First-principles data

cubic O<sub>3</sub>Y<sub>2</sub>, yttrium-site vacancy, 6-fold O-coordinated Y site, mean distance 2.28 Å, total magnetic moment 1 μB for q = 0 and 0 μB for q = -1
functional: HSE06 + one-dimensional multiphonon theory
remark: one charge is never the lowest (negative U); the host also self-traps holes; from an extrapolated curve; near or past the s-wave limit, so it only shows fast capture; such values missed their lab check badly, and real capture can be far faster
direct multiphonon-emission cross section for valence-band hole capture at 300 K, q = -1: 1.1e-14 cm²
direct multiphonon-emission cross section for valence-band hole capture at 150 K, q = -1: 1.4e-14 cm²
direct multiphonon-emission cross section for valence-band hole capture at 450 K, q = -1: 1.1e-14 cm²
direct multiphonon hole capture coefficient at 300 K for the defect in charge state -1: 7.7e-08 cm³/s
local Arrhenius activation energy of the cross-section for capturing a hole at charge -1, near 300 K: 0.00 eV

monoclinic HfO<sub>2</sub> (P2<sub>1</sub>/c, no. 14), complex of substitutional indium on the hafnium site and substitutional scandium on the hafnium site, charge -1, spin 1/2, about C1 symmetry, nucleus: Hf with 7 O at 2.05 to 2.25 Å, 2.1 Å from the atom with the most spin
functional: PBEsol on HSE06 geometries
remark: a lower, rearranged state exists
spin density integrated over the atom's Voronoi cell: -0.007 electrons

AlN(10-10) terminated by Al–NH<sub>2</sub> and N–H groups (one per surface Al and N, respectively), reaction N-AlMeCl* + NH2 → N-AlCl(NH2)* + Me (ligand's substitution by a radical; following N-H* + AlMe2Cl → N-AlMeCl* + CH4; the grafted Al is bonded to one N and one NH2 of the surface), calculated in a cell of 0.93 square nanometers
functional: rev-vdW-DF2//r²SCAN+rVV10
remark: not checked against measurements
net energy change from isolated reactants to isolated products: -1.15 eV
reaction energy ΔE<sub>r</sub> before product desorption, referenced to the separated reactants: -1.35 eV
energy of desorption of the volatile reaction product: 0.20 eV

GaN, complex of substitutional boron on the gallium site and substitutional lithium on the gallium site, charge -1, spin 1/2, about C1 symmetry, nucleus: Li with 3 N at 1.95 to 1.96 Å, part of the defect, 2.56 Å from the atom with the most spin
functional: PBEsol on HSE06 geometries
isotropic HFCC of ⁷Li: -2.85 MHz
anisotropic ⁷Li hyperfine constant b (A∥ = a + 2b): 1.50 MHz
e²qQ/h for ⁷Li: -0.36 MHz
spin density integrated over the atom's Voronoi cell: 0.015 electrons

amorphous In-Ga-Zn oxide (In:Ga:Zn = 1:4:1), Ga atom (bonded to 5 O at 1.84 to 2.18 Å), defect-free, quenched sample 3
functional: r²SCAN with semicore states
remark: such values missed their lab check; a learned potential made the glass
⁷¹Ga quadrupolar coupling constant C_Q: 17.7 MHz

Ag (Fm-3m), in shear on (001) along [110], other stresses relaxed
functional: r2SCAN
ΔV/V<sub>0</sub> at shear strain γ = 1.4%: 0.0 %
ΔV/V<sub>0</sub> at shear strain γ = 3.5%: 0.1 %
ΔV/V<sub>0</sub> at shear strain γ = 7%: 0.4 %
ΔV/V<sub>0</sub> at shear strain γ = 10.5%: 0.9 %

reaction Al(EtCp)Cl* → Al(EtCp)* + Cl* on Al/Co-terminated CoAl(110)
functional: harmonic transition-state theory on rev-vdW-DF2
remark: this method missed its lab check on barriers; an adsorbate's ring lies on the surface, and has nearly left its metal; the barrier may be too low, as DFT didn't follow the whole path
decadic logarithm of the forward rate coefficient in s⁻¹ at 200 °C: 3.1
decadic logarithm of the forward rate coefficient in s⁻¹ at 300 °C: 4.7
decadic logarithm of the forward rate coefficient in s⁻¹ at 400 °C: 5.8

Ga-Zn-O in the amorphous phase (Ga:Zn at. ratio 1:2), Ga atom (bonded to 4 O; 3.68 Å from the defect) at an O vacancy (charge +2; the missing O was bonded to 3 Zn; nearest metals Zn at 2.1 Å, Zn at 2.7 Å, Zn at 2.7 Å, Ga at 3.2 Å and Zn at 3.3 Å)
functional: HSE06 on r²SCAN geometries
remark: such values missed their lab check; a learned potential made the glass; includes a lasting rearrangement of the glass
⁷¹Ga quadrupolar coupling constant C_Q: 13.2 MHz

reaction Mo(CH3C(CH2)(CH3)N)((CH3)3CN)(N(CH3)2)2* → Mo((CH3)3CN)(N(CH3)2)2* + CH3C(CH2)(CH3)N* on Mo/N-terminated β-Mo2N(001)
functional: harmonic transition-state theory on optB88-vdW//rev-vdW-DF2
remark: the same calculation in rev-vdW-DF2 missed its lab check on barriers
decadic logarithm of the forward rate coefficient in s⁻¹ at 200 °C: 0.6
decadic logarithm of the forward rate coefficient in s⁻¹ at 300 °C: 2.8
decadic logarithm of the forward rate coefficient in s⁻¹ at 400 °C: 4.3
log10 of the reverse reaction rate per site in s⁻¹ at unit coverages and 300 °C: 2.2

non-polar orthorhombic (Pbcn) Hf0.5Zr0.5O2 with N on 3.12% of the anion sites and F on 3.12% of the anion sites, zero external stress, random alloy modelled by one Hf<sub>16</sub>Zr<sub>16</sub>O<sub>60</sub>N<sub>2</sub>F<sub>2</sub> SQS
functional: r²SCAN+rVV10
effective coordination number (ECN) of F: 2.8
mean bond length at F sites: 2.248 angstrom
effective coordination number (ECN) of N: 3.0
mean bond length at N sites: 2.060 angstrom

α-cristobalite SiO2(101) with 4.9 single silanols per nm², band of the antisymmetric C-H stretch of CH3 bonded to Si (6 modes per cell) at the reacting site before the step O-SiMe3* + ZrCp(NMe2)3 → O-Zr(C5H5)(NMe2)2* + SiMe3(NMe2) (earlier: SiMe3(NMe2) binds at O-H and loses NMe2 as HNMe2), 1.6 nm² cell
functional: PBEsol
remark: not checked against measurements; rough, from few k-points
in-plane infrared intensity I<sub>x</sub> + I<sub>y</sub> per cell: 15 km/mol

In-Ga-O in the amorphous phase (In:Ga at. ratio 3:1), O atom (of a hydroxyl; neighbours In at 2.25 Å (which has 6 O), In at 2.25 Å (6 O), In at 2.63 Å (6 O); H at 0.972 Å; 0.97 Å from the defect) at interstitial H (charge +1; as a hydroxyl; nearest metals Ga at 2.5 Å, In at 2.5 Å, In at 2.6 Å, In at 2.6 Å and In at 3.1 Å), broadened by 1 eV, energy scale aligned to the experimental peak of ZnO
functional: r²SCAN with half a core hole
remark: such values missed their lab check; a learned potential made the glass
E<sub>onset</sub> (O K-edge, σ = 0.25 Mb): 533.57 eV
center of mass of the O K-edge XAS spectrum between 528 and 548 eV: 539.48 eV
O K-edge absorption peak energy (single peak): 538.2 eV

InGaZnO4 (P2/m), Mg on Zn's site next to a vacancy of Zn, with its cations ordered, net spin 1 μB at charge -1 and 0 μB at charge -2
functional: HSE06
remark: one charge is never the lowest (negative U); the carrier changes its orbital on the way; from an extrapolated curve; such barriers missed their lab check, and real ones can be far lower
classical hole capture barrier at charge -2 from the configuration coordinate diagram: 0.01 eV

gas-phase abstraction from SiF<sub>4</sub> by SiCl<sub>3</sub> to form SiF<sub>3</sub> and SiCl<sub>3</sub>F
functional: CCSD(T)//ωB97X-D3(BJ)
remark: the same calculation in ωB97M-V missed its lab check on activation energies
activation enthalpy at 298 K relative to the separated reactants on the doublet surface: 144.2 kJ/mol

Ga-Zn-O in the amorphous phase (Ga:Zn at. ratio 5:1), Ga atom (bonded to 4 O at 1.77 to 1.88 Å), quenched sample no. 3, free of defects
functional: r²SCAN with semicore states
remark: such values missed their lab check; a learned potential made the glass
⁷¹Ga quadrupolar coupling constant C_Q: -27.4 MHz

Mo(110)/a-SiO<sub>2</sub>/Mo(110) stack with 1.8 extra O atoms per nm², O atom (bonded to 2 Si at 1.64 to 1.66 Å with an angle of 123°; 2.8 Å from the defect's centre; 3.2 Å into the amorphous SiO2 from the electrode's outer plane) at N on O's site (1.5 Å outside the electrode's outer plane) in a stack
functional: r²SCAN ΔSCF
remark: atoms' shifts narrowly missed their lab check; one small model of the interface; the stack has a lower, rebuilt form; the oxide's binding energies are probably too high
O 1s XPS peak position in binding energy (E<sub>F</sub> = 0, calibrated to one measured peak): 531.89 eV

β-Ga<sub>2</sub>O<sub>3</sub>, complex of substitutional hafnium on the gallium site and a gallium-site vacancy, charge 0, spin 1, on the Ga site with 4 O at a mean 1.84 Å and the Ga site with 4 O at a mean 1.84 Å, about C2h symmetry, nucleus: Ga with 4 O at 1.83 to 1.88 Å, 3.28 Å from the atom with the most spin, mean of 4 alike
functional: HSE06
remark: the isotropic part lacks core polarization
gallium-69 hyperfine parameter along the principal axis of weakest coupling: -1.03 MHz
⁶⁹Ga principal hyperfine coupling constant (second largest in magnitude): -1.58 MHz
⁶⁹Ga principal hyperfine coupling constant (largest in magnitude): -1.66 MHz

4H-SiC(0001), with one H on each top Si atom, after replacing 3.1 H per nm² by I, removal of one surface atom as SiI(g), 0.98 nm² cell
functional: HSE06//r²SCAN+rVV10
remark: not checked against measurements; an upper bound; on the hexagonally stacked one of this polytype's two terraces
E<sub>removal</sub> (easiest site found, any ligands from the surface): 9.11 eV

CHf (Fm-3m, no. 225), one excess Au atom, occupying a C site after displacing its C atom
functional: r2SCAN
Bader charge on Au: -1.04 e
magnetic moment on the Au atom: 0 μB
V<sub>rel</sub>: 28.7 Å3
shortest Au-Hf interatomic distance: 2.56 angstrom
shortest Au-C interatomic distance: 2.60 angstrom

the transition state of the gas-phase oxygen transfer Rh(hfac)(CO) + N2O → RhO(hfac)(CO) + N2, triplet path; hfac: hexafluoroacetylacetonate
functional: ωB97X-D3(BJ)
abs(ν<sub>imag</sub>): 208 cm-1
rhodium–nitrogen interatomic distance for the additional bond joining the reactants: 2.44 angstrom
Mayer bond order (MBO) of the additional Rh–N bond linking the reactants: 0.33
sum of Hirshfeld charges on the atoms of the first reactant: 0.31 e
excess of spin-up over spin-down electrons on the first reactant's atoms: 0.99

Ni<sub>2</sub>Si (Pnma, no. 62), Li impurity, chemical-potential range limited by precipitation of the pure elements or by vacancies forming spontaneously, without other compounds as competing phases
functional: RPBE on r²SCAN geometries
remark: not checked against measurements
equilibrium activation energy for diffusion by the interstitial mechanism, relative to its most stable site (Ni-rich limit): 3.81 eV
equilibrium activation energy for diffusion by the interstitial mechanism, relative to its most stable site (Si-rich limit): 3.49 eV

monoclinic O<sub>2</sub>Zr (P2<sub>1</sub>/c, no. 14), substitutional magnesium on the zirconium site, total magnetization (μB): 2 for q = +2, 1 for q = +1
functional: HSE06
remark: the same atoms are lower as another defect; from an extrapolated curve; such values missed their lab check
lattice relaxation energy in charge state +2, starting from the relaxed structure of charge state +1: 1.01 eV
Huang-Rhys parameter for charge state +2, from the relaxed geometry of charge state +1: 26

SiH<sub>3</sub>N(CH<sub>3</sub>)<sub>2</sub>(ads) → N(CH<sub>3</sub>)<sub>2</sub>(ads) + SiH<sub>3</sub>(ads) on NbSi<sub>2</sub>(10-12) (Si termination, F precoverage 16.3 nm⁻²), 1.53 nm² of surface per periodic cell
functional: rev-vdW-DF2
remark: this method missed its lab check on clean surfaces' barriers; the surface itself rearranges; it may split as it lands; the layer has a lower arrangement that the search missed; a structure isn't fully relaxed; the layer rearranges into a higher form than its reference, and a lower one may exist; may include a further rebuilding of the surface; the barrier may be too low, as DFT didn't follow the whole path
intrinsic activation energy of the surface step, from the adsorbed reactant: 2.34 eV

the reaction Sc(Me-amd)3* → Sc(CH3NC(CH3)NCH2)(Me-amd)2* + H* on Al/Sc-terminated Al3Sc(111) precovered with 6.9 H per nm², 2.03 nm² cell, Me-amd: N,N'-dimethylacetamidinate
functional: rev-vdW-DF2
remark: this method missed its lab check on clean surfaces' barriers; the layer rearranges into a higher form than its reference, and a lower one may exist; the search may have missed a lower arrangement of the layer
intrinsic activation energy of the surface step, from the adsorbed reactant: 1.16 eV
transition-state energy relative to the gas-phase reactant: -0.83 eV